Simulation summary

formula; symmetry; case; method; remark; result; observed
gaseous InH3⁺; -; doublet, in loosely held pieces, cation of: indium trihydride; ωB97X-D3(BJ); -; shortest indium–hydrogen distance 1.660 angstrom; -
YAuIn; P-62m; -; r²SCAN; -; "lattice constant a 7.730 angstrom; lattice constant c 3.964 angstrom"; a = 7.691 Å (Fe2P type, X-ray powder diffraction)
YPdAl; Pnma; after r2SCAN structural relaxation, unit cell with b < a < c; LAK + Boltzmann transport with a constant mean free path; not checked against measurements; "transverse Lorentz-force magnetoresistance Δρ/ρ (mean over three axes, B × MFP = 100 T nm) 2.0 %; transverse Lorentz-force magnetoresistance Δρ/ρ (mean over three axes, B × MFP = 1000 T nm) 40 %; longitudinal Lorentz-force magnetoresistance Δρ/ρ0 (three-axis mean, B × mean free path = 100 T nm) 0.72 %; longitudinal Lorentz-force magnetoresistance Δρ/ρ0 (three-axis mean, B × mean free path = 1000 T nm) 12 %"; -
4H-SiC; P63mc; H migration by the interstitial mechanism, path: the lowest for long-range travel within one plane, charge +1; GGA-PBEsol; "a rival form or path lies close; not checked against measurements"; "migration volume ΔVm = ∂Em/∂P -0.7 Å3; dE_m/dε for in-plane biaxial strain, (001) plane (ε > 0 in tension) 32 meV/%; (∂Em/∂ε)_min over orientations, uniaxial stress along [100], tension positive -11 meV/%; maximum strain derivative of the migration barrier over orientations, uniaxial stress along [100] (tensile strain positive) 59 meV/%"; -
SiHF2 adsorbed on tetragonal MoSi2(110) with mixed Mo/Si termination; -; -; rev-vdW-DF2; -; "total net Bader charge summed over the adsorbate atoms -0.35 e; Δφ on adsorption at 1.25 nm² per adsorbate 0.47 eV; highest harmonic wavenumber of the adsorbate 1528 1/cm"; -
SiCl2/α-cristobalite SiO2(101), single-silanol density 4.9 nm⁻²; -; molecular adsorbate, areal density 0.61 nm⁻²; r2SCAN+rVV10; at best metastable, as a reacted form is lower in r2SCAN+rVV10; "closest bonding distance of adsorbate Si to surface O 1.99 angstrom; shortest O-H···Cl hydrogen bond length, from surface H to acceptor Cl 2.23 angstrom; maximum adsorption-induced Si–Cl bond length change 0.089 angstrom"; -
AlEt3 adsorbed on bare cubic TaN(100), distorted; -; molecular adsorbate, areal density 0.65 nm⁻²; r2SCAN+rVV10; "this method missed its lab check; the thin slab distorts; counts from the monomer, though the vapour can be largely dimers; the surface is metastable, as it has a lower form"; binding energy to the surface (negative if bound) -2.65 eV; -
bixbyite In2O3; Ia-3; S on O's site; HSE; a further charge may be stable; "maximum stable charge state, q_max 6 e; lowest stable charge state 0.00 e"; -
ZnO (wurtzite), Be content 25% of cation sites; -; (0001) thin film under +2% biaxial strain, one quasirandom Zn36Be12O48 supercell, monodomain state; LDA; not checked against measurements; "elastic constant C11 239 GPa; elastic constant C12 122 GPa; elastic constant C13 114 GPa; elastic constant C33 233 GPa; elastic constant C44 55 GPa"; -
clean Si(001)-(2×1); -; reaction SiH2Cl2(g) → SiHCl2* + H* (dissociative adsorption) at the two atoms of one dimer (bare Ge and bare Ge), A = 2.36 nm² per surface cell; r2SCAN+rVV10; -; "ZPE correction to the activation barrier, relative to the adsorbed state -0.05 eV; ΔE_ZPE of the TS with respect to the separated reactants -0.04 eV; zero-point energy correction to the adsorption energy before reaction 0.01 eV; zero-point vibrational contribution to the energy of reaction, with the separated reactants as the zero of energy and the product as the final state 0.01 eV"; -
S-adsorbed Cu(110) (θ = 8.4 S/nm², initially adsorbate-free surface); -; reaction 1/2 S2(g) → S(surface), surface area of 0.72 nm² per cell; RPBE//r2SCAN+rVV10; "r2SCAN+rVV10 missed its lab check; a rebuilt layer, which a real surface needn't reach"; "coverage-averaged reaction energy, 0 → this coverage -1.52 eV; average ΔE of reaction over the coverage range from 5.6 per nm² to the present coverage -0.71 eV"; -
GaN (wurtzite); -; (0001) film with εxx = εyy = +3% in the film plane, single domain; LDA; not checked against measurements; effective thin-film piezoelectric coefficient d33,f (substrate-clamped, along the surface normal) 3.33 pm/V; -
Lu2Ni3Si5; Ibam; relaxed using the r2SCAN functional, c the shortest axis and b the longest; r²SCAN; -; "Sharvin conductance per unit area through the (001) plane 0.362 ×10¹⁵ S/m²; Sharvin conductance per unit area through the (100) plane 0.260 ×10¹⁵ S/m²; Sharvin conductance per unit area through the (010) plane 0.330 ×10¹⁵ S/m²; Sharvin conductance per unit area through the (110) plane 0.296 ×10¹⁵ S/m²; Sharvin conductance per unit area through the (101) plane 0.336 ×10¹⁵ S/m²; Sharvin conductance per unit area through the (011) plane 0.361 ×10¹⁵ S/m²"; -
hydroxylated anatase TiO2(001) surface (4.7 terminal OH/nm²); -; "surface O atom (bonded to Ti, and to Zn of the adsorbate; accepting an H bond from O; 0.1 Å below the adsorbate-free surface's top heavy atom) beside the adsorbed product of the step O-H* + ZnEt2 → O-ZnEt* + C2H6, coverage 0.78 × 10¹⁴ cm⁻²"; PBEsol ΔSCF on r2SCAN+rVV10 geometries; "its lab check passed, but had no case like this; the real surface's full reconstruction is left out; the product may have lower forms"; "O 1s XPS peak position on a binding-energy scale zeroed at the adsorbate-free surface's vacuum level and calibrated with one measured line 535.77 eV; O 1s binding energy shift relative to the substrate peak 0.08 eV"; -
aqueous cleavage of the Si-O bond of Si(OH)-O at a corner of the cage Si4O6, whose other corners bear H (a cluster model of SiO2) by F⁻; -; associative pathway, 3 additional explicit waters, etchant concentration 1 mol/L; ωB97M-V/C-PCM//B3LYP-D4; this method missed its lab check; "complexation free energy at 25 °C (reactant complex minus separated reactants) 10.2 kJ mol⁻¹; ΔG_TS1 relative to the sum of the isolated reactants (Si–F bond making, T = 25 °C) 30.0 kJ mol⁻¹; Gibbs free energy of the intermediate (adduct) relative to the separated reactants at 25 °C -3.8 kJ mol⁻¹; free energy of the second transition state (Si–O bond breaking) relative to the isolated reactants at 25 °C 4.4 kJ mol⁻¹; ΔGPC relative to isolated reactants (T = 25 °C) -60.5 kJ mol⁻¹"; -
the gas-phase reaction GeCl3(hmds) → GeCl3 + hmds; -; hmds: bis(trimethylsilyl)amido; PBE0-D3(BJ); not checked against measurements; "enthalpy of bond dissociation at 298 K 354.2 kJ mol⁻¹; entropy of reaction at 298 K and 1 bar 225 J/(mol K)"; -
gas-phase dissociative electron attachment e⁻ + AlH2(SMe) → AlH(SMe)⁻ + H; -; -; r2SCAN-D4//ωB97X-D3(BJ); not checked against measurements; thermodynamic threshold (T = 0 K) 2.03 eV; -
gaseous Re(OH); -; name: hydroxorhenium; binary-encounter-Bethe (BEB) theory on Hartree-Fock orbitals with an ωB97M-V threshold; "not checked against measurements; Hartree-Fock's electronic state may differ from DFT's"; "total cross section for ionization by electron impact at 8 eV 0.000466 Å²; total cross section for ionization by electron impact at 10 eV 0.408 Å²; total cross section for ionization by electron impact at 12 eV 0.958 Å²; total cross section for ionization by electron impact at 15 eV 1.94 Å²; total cross section for ionization by electron impact at 20 eV 3.53 Å²; total cross section for ionization by electron impact at 30 eV 5.51 Å²"; -
B19 Mg0.5Cd0.5; -; after r2SCAN structural relaxation, unit cell with b < a < c; LAK; -; Sharvin conductance per unit area through the (111) plane 0.581 ×10¹⁵ S/m²; -
gas-phase dissociative ionization e⁻ + SiMe2I2 → SiMeI2 + CH3⁺ + 2 e⁻; -; -; B2GP-PLYP-D3(BJ)//ωB97X-D3(BJ); not checked against measurements; thermodynamic threshold (T = 0 K) 13.46 eV; -
amorphous InGaZnO4 with 6.9 OH/nm²; -; "reaction O-Ti(OiPr)3* + H2O → O-Ti(OH)(OiPr)2* + iPrOH (co-reactant's ligand exchange; following O-H* + Ti(OiPr)4 → O-Ti(OiPr)3* + iPrOH; the grafted Ti is bonded to one O and one OH of the surface), A = 1.16 nm² per surface cell"; transition-state theory on RPBE//r2SCAN+rVV10; "r2SCAN+rVV10 missed its lab check on barriers; one patch of a glass that a learned potential made; the products lie above the transition state"; log10 k_ads→TS (k in s⁻¹) at 400 °C 7.7; -
amorphous In-Ga-Zn oxide (In:Ga:Zn = 3:1:2); -; "H atom (neighbours Zn at 1.84 Å (which has 4 O), In at 2.31 Å (5 O); nearest O at 2.17 and 2.40 Å) with the most spin in its sphere at interstitial H (charge 0; as H on metal; nearest metals Zn at 1.8 Å, In at 2.3 Å, In at 2.8 Å, Zn at 3.0 Å and Ga at 3.1 Å)"; HSE06 on r2SCAN geometries; "a learned potential made the glass; the structure isn't a minimum in HSE06; this form is never the stable one in HSE06"; "isotropic part of the ¹H hyperfine tensor 1072 MHz; ¹H A-tensor principal value (smallest by absolute value) 1068 MHz; ¹H hyperfine interaction along the principal axis of second-strongest coupling 1072 MHz; ¹H HFCC (largest-magnitude principal component) 1077 MHz"; -
amorphous Al2O3 with 7.2 OH/nm²; -; "reaction O-H* + WF6 → O-WF5* + HF at a full inhibitor layer of acetic acid (bound by AcOH + OH* → C2H3O2* + H2O; 5.4 per nm²), less one molecule per cell,, A = 1.11 nm² per cell"; r2SCAN+rVV10; "not checked against measurements; one patch of a glass that a learned potential made; the reference layer relaxed to a lower form; the slab has a lower form"; "saddle-point energy relative to the isolated reactants 1.07 eV; reaction barrier from the adsorbed state 1.62 eV; change in transition-state energy due to the inhibitor (inhibited − uninhibited, most favorable site on each) 1.79 eV; reaction energy before product desorption, relative to the separated reactants 0.54 eV; ΔE, separated reactants → separated products 0.27 eV"; -
reaction Mo(PhEt)2* → Mo(PhEt)* + PhEt* on Mo(321); -; PhEt: ethylbenzene; rev-vdW-DF2; the barrier may be too low, as DFT didn't follow the whole path; "Mo-C separation at the saddle point for the dissociating bond 3.25 angstrom; ν‡ (magnitude of the imaginary frequency, fixed slab) 63 1/cm; net QTAIM charge on the adsorbate in the transition state -1.44 e; ZPE correction to the forward barrier 0.01 eV"; -
aqueous reaction HF + H6O9Si3 (SMILES O[Si]1(O)O[Si](O)(O)O[Si](O)(O)O1) → Si(OH)3(OSi(OH)2(OSiF(OH)2)); -; 1 molar in pure water, molecules treated as undissociated, explicit solvent omitted; DLPNO-CCSD(T)/CBS//B3LYP-D4 plus ωB97M-V/SMD solvation; "checked against only a few measurements; the continuum hydrates HF too weakly"; reaction Gibbs energy ΔrG at 25 °C -16.3 kJ mol⁻¹; -
amorphous Ga-Zn oxide (Ga:Zn = 1:5); -; "Zn atom (bonded to 4 O; 2.51 Å from the defect) (the higher in shift of 2 such) at interstitial H (charge -1; as a hydroxyl; nearest metals Zn at 2.5 Å, Zn at 2.5 Å, Zn at 2.6 Å, Zn at 2.6 Å and Zn at 3.1 Å)"; r²SCAN; "not checked against measurements; a learned potential made the glass; metals trap two of the electrons, and in HSE06 such forms are almost never as stable as charge +1; includes a lasting rearrangement of the glass; without the cell's charged background, about 0.2 eV higher per unit of positive charge; with the core hole its sign may differ"; "initial-state zinc 1s core-electron binding energy minus its mean value in the film without defects 0.43 eV; initial-state ΔBE(Zn 1s) vs. the same atom without the defect 0.29 eV"; -
Ru self-diffusion along the coincidence interface of Ru(0001) with N-terminated wurtzite AlN(000-1); -; surface cell ratio 4:3, misorientation 30°, ε1 = 0.5% and ε2 = 0.5% in AlN; r²SCAN; "this method missed its lab check; an idealized interface"; "energy of formation of a Ru vacancy 1.01 eV; formation energy of the Ru self-interstitial atom (SIA) 5.24 eV"; -
reaction cyclo[CH(SiH)CHCHCHCH]* → (Cp)* + SiH* on Sc/Si-terminated ScSi(010) (axes c < a < b); -; -; r2SCAN+rVV10//rev-vdW-DF2; "the same calculation in rev-vdW-DF2 missed its lab check; the program warned about an electronic state; the saddle has no imaginary mode on a rigid slab"; barrier height from the adsorbed reactant to the transition state 0.30 eV; -
R3m-phase InGaZnO4 doped on the Ga site at Sb/(Sb + Ga) = 11.1 at.% (1.4×10²¹ Sb atoms/cm³); -; gallium and zinc occupying different crystal layers, neutral dopant superlattice, r2SCAN cell parameters of the undoped host, SOC excluded; r²SCAN; "not checked against measurements; the conduction band edge is ill-defined"; "doping-induced shift of the lowest level of the split conduction band edge -0.708 eV; spectral weight of the lowest sublevel of the split CBM 69 %; ΔE of the second-lowest split CBM level (doped minus undoped) 0.961 eV; spectral weight carried by the second-lowest level arising from the conduction-band-edge splitting 30 %"; -
two-atom system of uncharged C and Sc in free space; -; lowest electronic state found, relative to the separated-atom limit; scalar-relativistic ωB97M-V; not checked against measurements; "energy relative to the separated atoms at R = 1.4 Å -0.553 eV; energy relative to the separated atoms at R = 1.5 Å -1.752 eV"; -
ZnO (wurtzite), Ca content 16.7% of cation sites; -; zero stress, one Zn40Ca8O48 special quasirandom structure (SQS); GGA-PBEsol; not checked against measurements; "a 3.316 angstrom; c 5.245 angstrom"; -
an isolated pair of neutral Si and Mn atoms; -; lowest electronic state found, spin-unrestricted; scalar-relativistic ωB97M-V; unlike r2SCAN's; "net unpaired electron count at an internuclear distance of 1 Å 1; net unpaired electron count at an internuclear distance of 1.2 Å 3"; -